Q: What does r²SCAN+rVV10 give for the reaction Zr-O + HBr → Zr-Br + H-O of one molecule with one Zr-O bond in a-ZrO2 (for one 2.18 Å Zr–O linkage taken as typical, its target Zr having 7 bonds to O and its leaving O bridging 3 Zr at 102° and 103° to the linkage, with the molecule at the site before reaction) (remark: a learned potential made the glass; other bonds change too)?
A: The net atomic charge on the attacked Zr (Bader) is 2.64 e, the Bader charge q(O) of the leaving atom is -1.29 e, the AIM charge on the bromine atom from the reactant molecule is -0.11 e and the transferred-H Bader charge is 0.02 e.

Q: What does r²SCAN+rVV10 give for the reaction Zr-O + NH3 → Zr-NH2 + H-O of one molecule with one Zr-O bond in a-Zr2Al2O7 (initial state, molecule next to a typical 2.02 Å bond, attacked Zr [7 O], leaving O [1 Al, 2 Zr, 106° and 121° to the bond]) (remark: a learned potential made the glass; other bonds change too)?
A: The net atomic charge on the attacked Zr (Bader) is 2.65 e, the Bader charge q(O) of the leaving atom is -1.40 e, the AIM charge on the nitrogen atom from the reactant molecule is -1.46 e and the transferred-H Bader charge is 0.50 e.